DFT results

formula; space group; system; theory; remark; surface energy [J/m^2]
CoRh; P-6m2, No. 187; (11-20) surface plane, film 9.2 angstroms in thickness; PET-OMat-S (machine-learned potential); -; 2.36
AlPd4Zn; Pmn21, No. 31; (100) surface plane, film 4.1 angstroms in thickness; PET-MAD-S 1.6 (machine-learned potential); -; 1.62
orthorhombic Cu2GeSe3; Imm2, No. 44; (010) surface plane, film 11.9 angstroms in thickness; DFT-PBEsol; doubtful: it includes the strain energy of another functional's geometry; 0.32
SnS2; I-42d; (110) surface, 10.2 Å film; DFT-PBE; doubtful: it includes the strain energy of another functional's geometry; 0.51